| formula | symmetry | theory | remark | average volume per atom [Å3/atom] |
|---|---|---|---|---|
| ScGaO3 (scandium gallium oxide) | R-3, No. 148 | DFT-r2SCAN | - | 10.6 |
| WMoS4 | P-6m2 | GFN1-xTB (tight binding) | doubtful: it relaxed to a cell whose proportions differ from the given one's by over 8% | 17.3 |